First-principles data

Pb3ZnSe2Te2 (R-3m) | PBEsol | V/N 28 Å^3/atom
ordered GaP0.25As0.75 (#115) | r²SCAN | V/N 22 Å^3/atom
Mo3SnS7Te (#156), ε_[1-100] = +1%, uniaxial | HSE06+D3(BJ) | V/N 19 Å^3/atom
IrPdCuAl (#216) | r²SCAN | lowest optical phonon frequency at Γ (imaginary shown as negative) 157.7 1/cm
CuPt-ordered GaP0.5As0.5 | r²SCAN | V/N 21 Å^3/atom
MgZn5S3Se3 (P3m1), +2.4% biaxial strain in the (0001) plane, other dimensions held | r²SCAN | lowest optical phonon frequency at Γ (imaginary shown as negative) 34.40 1/cm | ε∞ (isotropic average) 5.527 | directionally averaged long-wavelength refractive index 2.351 | birefringence (ne − no) -0.034
CaIr2Al3 (#123) | HISS | C33 202.0 GPa | C44 94.35 GPa | Poisson's ratio (Hill) 0.203 | polycrystalline longitudinal sound velocity 5.546 km/s | transverse wave speed cT in a polycrystalline solid 3.385 km/s | Debye temperature ΘD from the average sound velocity 439.4 K
Mn2SiMoC4 (#156) | r²SCAN | mean density of states in a window of roughly ±0.2 eV centred on EF 0.319 states/eV per atom | spin polarization P close to the Fermi level 30.75 % | maximum spin magnetic moment on a single atom 2.813 Bohr magnetons
SrAgO2 (#123), ε_[001] = +1.6%, uniaxial | SevenNet-l3i5 (machine-learned potential) (remark: without LO-TO splitting) | highest phonon wavenumber at q = 0 (without LO–TO splitting) 532 1/cm
LaAgAl6 (P4/mmm), on the lattice of SrAgAl6 | HSE06 | mean density of states in a window of roughly ±0.2 eV centred on EF 0.221 states/eV per atom
Sr6ZrSe8 (#225) | r²SCAN (remark: without LO-TO splitting) | highest phonon wavenumber at q = 0 (without LO–TO splitting) 190 1/cm
Rh2PtCoAl4 (R-3m) | PBEsol | lowest optical phonon frequency at Γ (imaginary shown as negative) 122.7 1/cm
MgRh2Si (#123) | r²SCAN | formation enthalpy -0.8 eV per atom
MnCu2Ga (#225) | OFR2 | V/N 13 Å^3/atom
Ca4La4IrRu (#139) | optB88-vdW | V/N 36 Å^3/atom
NiAs-type titanium monosulfide | LDA | mean density of states in a window of roughly ±0.4 eV centred on EF 0.636 states/eV per atom
Na2GeSeTe (#11) | r²SCAN | Na-site bond distance averaged over the first neighbor shell 3.119 Å
RbKTl2S2 (#6) | HSE06 | calculated energy band gap 2.2 eV
SbO2At (#63), +2% (001) biaxial strain | rVV10 | calculated energy band gap 0.0 eV
Fe3PbSn2 (#191) | HSE12s (remark: not the ground state; doubtful) | V/N 21 Å^3/atom
CrCu8 (#139) | MACE-MPA-0 (machine-learned potential) | compression modulus 127 GPa
ScAgGa2 (#123) | OFR2 | formation enthalpy -0.4 eV per atom
L12 AlCu3 | PBEsol | calculated energy band gap 0.0 eV
AuIrSe2 (R-3m) | PBEsol | calculated energy band gap 0.5 eV